At the r2SCAN+rVV10 level, SbP8 (space group #12) shows a B_0 of 33 GPa.
At the PBEsol level, KTaO3 (space group #221) shows a B_0 of 203 GPa. Measurements on KTaO3 (Pm-3m) find a bulk modulus of 230 GPa.
At the r2SCAN level, SrY3Si4 (space group #11) shows a B_0 of 78 GPa.
According to r2SCAN+rVV10, CrSiTeO8 (space group P-1) has a B_0 of 31 GPa.